Computed values

| Crystal | Case | Theory | Remark | Result |
|---|---|---|---|---|
| antipolar o-ZrO2 (201) film (Pbca, freestanding, 8 cation layers thick) | reference cell for hkl: 10.1 × 5.3 × 5.1 Å, adsorbate loading per face: 6 H2O per 75 Å² | one-shot HSE06 on r2SCAN+rVV10 orbitals and geometries | not checked against measurements; some molecules are loosely bound and turn easily; sensitive to the arrangement of H; the k-mesh can miss a band edge | bulk-referenced electron affinity (average of the two surfaces) 2.29 eV |
| a free-standing (011) film of 8 cation layers cut from monoclinic (P21/c) Hf0.5Zr0.5O2 | Hf and Zr in alternate planes, with 3 × (O added as a peroxide) on each face per 38 Å² cell | one-shot HSE06 on r2SCAN+rVV10 orbitals and geometries | not checked against measurements; the k-mesh can miss a band edge | electron affinity χ referenced to the bulk CBM on the side with the higher vacuum level 3.76 eV; χ (bulk CBM, lower-E_vac side) 2.97 eV |